First-principles data

| compound | symmetry | functional | bulk modulus [GPa] |
|---|---|---|---|
| RbDyMgSe3 | Cmcm | r2SCAN meta-GGA | 25 |
| tetragonal Cu3AsTe4 | I-42m, No. 121 | DFT (PBEsol) | 60 |
| tetragonal KTl4Se2I | I4/mcm, No. 140 | r²SCAN+rVV10 | 24 |
| Ti4Ni4Ge7 | I4/mmm | r2SCAN meta-GGA | 160 |
| C14 Laves phase ZrRu2 | - | r2SCAN meta-GGA | 233 |
| rhombohedral intermetallic RbGa7 | R-3m, No. 166 | r2SCAN meta-GGA | 46 |
| triclinic Li5Cu2Ni3O10 (lithium copper nickel oxide) | P-1, No. 2 | r2SCAN meta-GGA | 140 |
| Hg8Cd3FeTe12 | P1 | r²SCAN+rVV10 | 43 |
| Zr2GeAsTe2 | P-4m2 | r²SCAN+D4 | 44 |
| hexagonal W5N6 (tungsten nitride) | P6_3/mcm, No. 193 | r2SCAN meta-GGA | 331 |
| tetragonal In2TeSe2 | I4_1md, No. 109 | r2SCAN meta-GGA | 17 |
| tetragonal Y10Pb4C3 (yttrium lead carbide) | I4/mmm, No. 139 | r2SCAN meta-GGA | 75 |
| awaruite (FeNi3) | - | r2SCAN meta-GGA | 211 |
| monoclinic Cu16Mg7VO32 (copper magnesium vanadium oxide) | Cm, No. 8 | r²SCAN+U | 87 |
| OsZn15Sn16As24N8 | P1 | r2SCAN meta-GGA | 74 |
| PbAc4Te3 | I4/mmm | r²SCAN+rVV10 | 53 |
| triclinic PtC2O4N3H8Cl2 | P-1, No. 2 | r²SCAN+rVV10 | 13 |
| orthorhombic SrPbO3 (strontium lead oxide) | Imma, No. 74 | r²SCAN+rVV10 | 128 |
| orthorhombic Zr3GaO (zirconium gallium oxide) | Cmcm, No. 63 | r2SCAN meta-GGA | 153 |
| Co4MnS8 | C2/m | r2SCAN meta-GGA | 71 |
| tetragonal intermetallic LiRhSn4 | I4/mcm, No. 140 | r²SCAN+rVV10 | 77 |
| Fe2Co5Si | P4/mmm | r2SCAN meta-GGA | 204 |
| triclinic Hf7IrO16 (hafnium iridium oxide) | P1, No. 1 | r2SCAN meta-GGA | 96 |
| tetragonal In2AsSe | P4/mmm, No. 123 | r²SCAN+rVV10 | 71 |
| orthorhombic intermetallic SrLa4Pt4 | Pnma, No. 62 | r2SCAN meta-GGA | 71 |
| monoclinic Ti3Nb2MoB4 (titanium niobium molybdenum boride) | P2/m, No. 10 | r2SCAN meta-GGA | 228 |
| orthorhombic Hf2BN | Cmcm, No. 63 | r2SCAN meta-GGA | 231 |
| FeB-type LaCu | - | r²SCAN+rVV10 | 55 |
| trigonal ScTi2N3 (scandium titanium nitride) | P-3m1, No. 164 | r2SCAN meta-GGA | 266 |
| cubic intermetallic FeCo7 | Fm-3m, No. 225 | r2SCAN meta-GGA | 205 |
| La3Pt4In7 | C2/m | r²SCAN+rVV10 | 98 |
| TiRh4 | I4/m | r2SCAN meta-GGA | 253 |